With r²SCAN, we obtain for Mo1 Si6 W2 (space group C222, no. 21) a formation energy per atom of -0.30 eV per atom.